First-principles data

| Formula | Symmetry | Functional | m_e* [m0] |
|---|---|---|---|
| LuAl2GaN4 | Pmm2 | PBEsol | 0.45 |